1. In<sub>3</sub>Ga<sub>3</sub>N<sub>3</sub>PAs<sub>2</sub> (P1, no. 1): MS-B86bl (remark: doubtful: it includes the strain energy of another functional's geometry) energy relative to the composition-weighted average of In<sub>6</sub>N<sub>3</sub>PAs<sub>2</sub> and Ga<sub>6</sub>N<sub>3</sub>PAs<sub>2</sub> in their P31m forms 56.04 meV/atom